CsKGe2Br6 in Pm, uniaxially strained by -3% along [100], zero transverse strain by DFT-r2SCAN -> mean nearest-neighbor separation 2.689 Å, smallest first-neighbour distance of germanium 2.475 Å, largest Ge–ligand distance in the first coordination shell 2.500 Å
Mo3SnS8 in P-6m2, +1% (0001) biaxial strain, out-of-plane dimension fixed by r2SCAN+D3(BJ) -> mean nearest-neighbor separation 2.456 Å, smallest first-neighbour distance of tin 2.515 Å, largest Sn–ligand distance in the first coordination shell 2.515 Å
ReMoSe4, 2D sheet by DFT-r2SCAN -> mean nearest-neighbor separation 2.510 Å, thickness between the outermost atoms 3.507 Å, length of lattice vector a 3.262 Å, cell length b 5.796 Å, average distance from the Re site to its 6 nearest neighbors 2.518 Å
GaBCO, 2D sheet, at the lattice parameters of AlBCO by DFT-PBEsol -> mean nearest-neighbor separation 1.739 Å, thickness between the outermost atoms 2.981 Å, average distance from the Ga site to its 4 nearest neighbors 1.889 Å
W3Mo2N5 in P-6m2, +1.6% uniaxial strain along [11-20], other dimensions held by DFT-PBEsol -> mean nearest-neighbor separation 2.166 Å, smallest first-neighbour distance of nitrogen 2.149 Å, largest N–ligand distance in the first coordination shell 2.231 Å
In2O3 in Pbcn, +6.75% shear strain between [010] and [100] by DFT-PBE -> mean nearest-neighbor separation 2.161 Å, smallest first-neighbour distance of indium 2.149 Å, largest In–ligand distance in the first coordination shell 2.386 Å
SrCaTa2O6 in I-42m, at the lattice parameters of SrCaRu2O6 by DFT-PBE -> mean nearest-neighbor separation 2.096 Å, average distance from the Ta site to its 6 nearest neighbors 1.996 Å
NbW3S5Se3 in Pm, +2.25% (001) biaxial strain, out-of-plane dimension fixed by PBE+D3(BJ) -> mean nearest-neighbor separation 2.463 Å, smallest first-neighbour distance of niobium 2.454 Å, largest Nb–ligand distance in the first coordination shell 2.574 Å